Crystal  Case  Theory  Remark  Mean back-bond ICOHP before the modification step for surface silicon that takes up 1 added F (only bonds to germanium and silicon that remain intact) [eV]  Average ICOHP of intact back bonds to Ge and Si after modification, for surface Si bonded to 1 added F [eV]
(100)-(2×1) Si0.5Ge0.5 with a single H on each dimer atom, after trading 4.9 H per nm² for F  periodic surface cell, 1.23 nm² in area  r2SCAN+rVV10  a rebuilt layer, which a real surface needn't reach; from a provisional projection; one random arrangement of the alloy  -5.34  -5.09